Simulation summary

Crystal & Symmetry & System & Method & Remark & Result \\
\hline
ordered Hg$_{0.5}$Zn$_{0.5}$S$_{0.5}$Te$_{0.5}$ & #24 & - & HSE06 hybrid DFT & - & lattice parameter a 5.962 angstrom; lattice constant b 6.018 angstrom; unit-cell parameter c 12.08 angstrom \\
HfNbCSn (11$\bar{2}$0) & #164 & 8.2 Å film & r2SCAN meta-GGA & - & mean nearest-neighbour (NN) spacing 2.350 angstrom; z$_{max}$ − z$_{min}$ of the slab's atomic positions 6.759 angstrom; shortest interatomic distance 2.074 angstrom \\
Be2Zn4SSe5 & P3m1 & neutral S vacancy, 48-atom cell, from the pure elements & GGA-PBEsol & - & formation energy 3.99 eV \\
MgCuP & #186 & - & rev-vdW-DF2 & doubtful & conduction-band effective mass 0.33 mₑ \\